Within DFT (r2SCAN), HfNbCSn (space group P63mc) is found to have an energy of formation of -0.68 eV/atom.
Zr₄Nb₃VW₄ (space group P2/m) was studied in PET-OMAD-S (machine-learned potential), where its energy of formation equals -0.04 eV/atom.
Within hybrid DFT (HSE06), indium niobate (space group Cmmm) is found to have an energy of formation of -2.33 eV/atom.
HfTaNbSi₆ (space group P2) was studied in r2SCAN+D3(BJ), where its energy of formation equals -0.55 eV/atom.
Cu₄Zn₂Al (space group I4/mmm) was studied in DFT (r2SCAN), where its energy of formation equals -0.03 eV/atom.
Within PET-OMAD-S (machine-learned potential), AgAl₃P₂Se₂ (space group P4̄m2) is found to have an energy of formation of -0.56 eV/atom.
Within DFT (PBEsol), NaGaS₂ (space group P3̄m1) is found to have an energy of formation of -0.90 eV/atom.
Within hybrid DFT (HSE06), BaMgGe (space group P4/nmm) (remark: doubtful: it includes the strain energy of another functional's geometry) is found to have an energy of formation of -0.61 eV/atom.
TaAu₂ (space group P6/mmm) was studied in DFT (r2SCAN), where its energy of formation equals -0.05 eV/atom.
Within hybrid DFT (HSE06), NbMo₅PtIr (space group Pmm2) (remark: doubtful: it includes the strain energy of another functional's geometry) is found to have an energy of formation of -0.14 eV/atom.
Ca₃SnPb₂Se₆ (space group C2/m) was studied in DFT (PBEsol), where its energy of formation equals -1.27 eV/atom.
Within TM, CsCO₃ (space group R3̄c) is found to have an energy of formation of -1.37 eV/atom.